Computed values

Within r2SCAN shifted to the HSE06 gap, CaNH (Pnma) is found to have a calculated absorption threshold measured from the band-gap energy of 0.21 eV, a photon energy at which the direct absorption coefficient reaches 10 μm⁻¹ of 4.46 eV, an optical absorption coefficient for vertical transitions at a wavelength of 589 nm of 0.00 per μm and a maximum theoretical PV efficiency for a 0.5-micrometer-thick absorber (direct absorption only) of 6.0 %.